Task: estimate the DFT (LDA) result for Zr2Hf2CoIrSi4 (space group C222) (on the lattice of Zr2Ta2CoIrSi4).
Answer: density of states within about 0.2 eV of the Fermi level 0.742 states/eV per atom, spin polarisation near the Fermi level -0.61 % and largest spin moment on one atom 0.268 μB

Q: What does HSEsol give for hexagonal Mo3Ru2Ni (space group P-6m2)?
A: The density of states within about 0.2 eV of the Fermi level is 0.555 states/eV per atom, the shear modulus (Hill average) is 115.6 GPa, the Young's modulus (Hill average) is 308.1 GPa, the elastic constant C11 is 455.8 GPa, the elastic constant C12 is 270.7 GPa and the elastic constant C13 is 194.8 GPa.